At the HSE06 level, a Mo dopant on a Ga site in Ga3AlP4 (P-43m, no. 215) (chemically ordered alloy) shows a distance from the Mo atom to its nearest neighbour, P (charge +1) of 2.37 Å, a displacement of the Mo atom from the lattice site (charge +1) of 0.01 Å, a distance from the Mo atom to its nearest neighbour, P (charge 0) of 2.36 Å, a displacement of the Mo atom from the lattice site (charge 0) of 0.01 Å, a distance from the Mo atom to its nearest neighbour, P (charge -1) of 2.35 Å and a displacement of the Mo atom from the lattice site (charge -1) of 0.02 Å.